First-principles data

According to PBEsol on HSE06 geometries, the Mg_Hf-Ti_Hf complex in monoclinic HfO2 (charge -1, spin 1/2, about C1 symmetry, nucleus: Hf with 7 O at 2.03 to 2.23 Å, 2.17 Å from the atom with the most spin) (remark: this charge is never the stable one; the isotropic part lacks core polarization) has an isotropic component of the ¹⁷⁷Hf hyperfine tensor of -14.8 MHz and a ¹⁷⁷Hf dipolar HFC A_dip (A∥ = A_iso + 2A_dip) of -0.50 MHz.

At the harmonic transition-state theory on optB88-vdW//rev-vdW-DF2 level, O abstraction from N2O* to give N2* and O* on Mo(110) bearing 1.7 PhEt per nm² (1.75 nm² cell, PhEt: ethylbenzene) (remark: the same calculation in rev-vdW-DF2 missed its lab check on clean surfaces' barriers; it may split as it lands; the layer rearranges into a higher form than its reference, and a lower one may exist; the search may have missed a lower arrangement of the layer; no saddle was found on the path) shows a log10 of the rate constant of the forward reaction in s⁻¹ at 200 °C of 11.6, a log10 of the rate constant of the forward reaction in s⁻¹ at 300 °C of 12.0 and a log10 of the rate constant of the forward reaction in s⁻¹ at 400 °C of 12.2.

At the HSEsol level, the La_Hf-Ti_Hf complex in HfSiO4 [I4_1/amd] (ground-state configuration in each charge state) (remark: not checked against measurements) shows a minimum principal component of the elastic dipole tensor, charge state -1, Fermi level at the valence band maximum (positive for expansion) of 15.5 eV, an elastic dipole tensor, middle principal component, q = -1, EF at VBM, positive if the defect expands the lattice of 15.7 eV and a largest elastic dipole eigenvalue at charge -1, Fermi energy at the valence-band maximum (positive if the lattice expands) of 19.5 eV.

According to DFT-r2SCAN, an O atom (bonded to 3 Ga; 3.69 Å from the defect) at interstitial H (charge -1; as a hydroxyl; nearest metals In at 2.6 Å, In at 2.6 Å, Ga at 2.7 Å, Ga at 2.8 Å and Ga at 3.0 Å) in amorphous In-Ga-Zn oxide (In:Ga:Zn = 1:2:1) (remark: not checked against measurements; a learned potential made the glass; metals trap two of the electrons, and in HSE06 such forms are almost never as stable as charge +1; includes a lasting rearrangement of the glass; without the cell's charged background, about 0.2 eV higher per unit of positive charge; with the core hole its sign may differ) has an initial-state contribution to the O 1s binding energy shift from the average over O atoms in the defect-free film of 0.44 eV and an O 1s binding energy shift in the initial-state approximation, relative to the same atom without the defect of 0.69 eV.

According to ωB97X-D3(BJ), the ligand-exchange pathway from BH2Br + SiH4 to BH3 + SiH3Br in the gas phase has a molar activation entropy from infinitely separated reactants along the singlet reaction path at 1 bar and 298 K of -138.0 J/(mol K) and a ΔZPE‡ (singlet, relative to separated reactants) of 14.3 kJ mol⁻¹.

According to DFT-r2SCAN, a freestanding (112) thin film (t = 1.13 nm) of niobium arsenide (NbAs) [I4_1md] (10-atomic-layer slab with inequivalent surfaces, ordered F overlayer adsorbed on the Nb-terminated top at a coverage of 3.2 atoms nm⁻², current in the [11-1] direction at 300 K) (remark: not checked against measurements; magnetic here, unlike the bulk, perhaps spuriously; functionals differ widely on its moments; very sensitive to the Fermi level) has a conductance per unit width in the ballistic limit of 0.656 G₀/nm, a ballistic conductance per unit cross-sectional area of 0.0449 ×10¹⁵ S/m², a ballistic conductance per area normalized to the bulk value of 1.51, a ratio of electrical conductivity to that of the bulk for a common constant relaxation time of 0.657, a G↑/(G↑ + G↓) in the ballistic limit (↑ = majority spin) of 85 % and a ballistic conductance relative to the clean film along the same crystal direction of 0.619.

At the DFT-r2SCAN level, Pd_Cd in zinc-blende CdTe [F-43m] (total magnetic moment 3 μB for q = +1 and 2 μB for q = 0) shows a ΔQ (+1/0) of 4.86 amu^½ Å and a largest shift in atomic position between the relaxed +1 and 0 charge states of 0.16 angstrom.

At the r2SCAN molecular dynamics level, the recoil ejection of ZnF from the surface of reconstructed OH-terminated amorphous InGaZnO4 surface with 3.4 HF/nm² added (outward-normal kick to the whole ZnF group incl. shared ligands, 3 Zn-O and 1 F-Zn bonds to the surface, Zn 1.29 Å below the highest atom, 1.16 nm² cell, 0 K, one trajectory, 8.927 eV recoil, departing fragment = kicked atoms plus ligands that stayed on them, minus any that broke away) (remark: may be off, as the trajectory didn't conserve energy well; a learned potential made the glass) shows a surface-ward force on the departing fragment at 119.8 fs of -2.06 eV/Å, a surface-ward force on the departing fragment at 154.3 fs of 2.40 eV/Å and a surface-ward force on the departing fragment at 203.78 fs of 2.57 eV/Å.

At the optB86b-vdW level, WSSe bilayer (SWSe/SeWS from the bottom) at the half-way registry between AbA BcB and AbA CaC (with +2% biaxial strain applied, stacking notation starts at the bottom, capitals mark anions) (remark: not checked against measurements; sensitive to the choice of valence shells) shows an energy relative to AbA BcB stacking of 15.30 meV per unit cell and a perpendicular distance between facing atomic planes of neighbouring layers of 3.334 angstrom.

At the r2SCAN+rVV10 level, a parallel bilayer of CdI2-type ZnBr2 on ZrSe2 with its upper layer shifted 5/6 of the cell's long diagonal from AbC CaB stacking (upper-case anion and lower-case cation sites, lettered from below, strained to a common lattice, AbC AbC located at 1/3) (remark: not checked against measurements) shows a relative stacking energy (AbC AbC taken as zero) of 43.54 meV per unit cell, a perpendicular distance between facing atomic planes of neighbouring layers of 3.558 angstrom and a potential step (top vacuum minus bottom vacuum) of 99.3 mV.

According to r2SCAN+rVV10, B2H6 adsorbed on the clean Cu(100) surface (non-dissociative adsorption, θ = 0.99 nm⁻²) has a q_ads (Bader, net) of -0.06 e and a Δφ upon adsorption of -0.37 eV.

At the DD-PBE0 on HSE06 geometries level, the Ag_Zn-H_i complex in B4 ZnO (charge +1, spin 1/2, about Cs symmetry, nucleus: Zn with 4 O at 1.96 to 2.01 Å, 3.76 Å from the atom with the most spin) (remark: sensitive to the k-mesh) shows a ⁶⁷Zn electric quadrupole coupling e²qQ/h of 6.91 MHz and a Voronoi atomic spin population ρ of 0.007 electrons.

At the DFT-PBEsol level, the band of the antisymmetric deformation of CH3 bonded to Si (6 modes per cell) at the reacting site before the step O-SiMe3* + WF6 → O-WF5* + SiMe3F (earlier: SiMe3(NMe2) binds at O-H and loses NMe2 as HNMe2) on alpha-cristobalite SiO2 (101) surface carrying 4.9 × 10¹⁴ single silanols/cm² (cell area 1.6 nm²) (remark: not checked against measurements; rough, from few k-points) shows an integrated IR absorption intensity per cell, summed over both in-plane polarisations of 6.3 km/mol.

At the LC-ωPBE-D3(BJ)/SMD//B3LYP-D4 level, the aqueous cleavage of the Ge-Si bond of Ge(OH)3-SiH3 (a cluster model of SiGe) by water (helped by NH3) (3 further explicit waters, etchant at 1 mol/L, associative path) (remark: this method missed its lab check; ωB97M-V's barriers for Ge and SiGe are far above those from measured etch rates) shows an effective activation Gibbs energy at 25 °C (maximum rise above the lowest preceding minimum, reactants included) of 129.4 kJ mol⁻¹ and a log10 of the pseudo-first-order Eyring rate constant per bond in s⁻¹ at 25 °C and 1 mol/L etchant of -9.9.

According to DFT-r2SCAN, the V_Ge-O_i complex in zinc-blende Si0.5Ge0.5 (an ordered alloy, charge 0, C2v symmetry, local vibrational mode: the 3rd highest of 5, mostly of atoms other than the defect's O) has a harm. freq. of 423 1/cm, a vibrational wavenumber in the harmonic approximation using a cell with 64 sites and a single k point of 426 1/cm and a ¹⁸O-labelled mode wavenumber in the harmonic approximation (label replacing the ¹⁶O of the defect) of 422 1/cm.

According to r2SCAN+rVV10, the etch step *Ga + *AsH2 + HBr(g) → *Ga-Br + AsH3(g) (HBr turning AsH2 into AsH3, with its Br going to Ga; once the site has reacted with 2 HBr) on bare In0.5Ga0.5As(110) (1.46 nm² cell) (remark: not checked against measurements; a better way to the gas may need less; a higher saddle may lie on the way; a lower path may exist; includes a rearrangement after desorption; the alloy is an ordered stand-in) has an effective barrier (largest energy rise from an earlier to a later state along the pathway, including desorption) of 0.79 eV.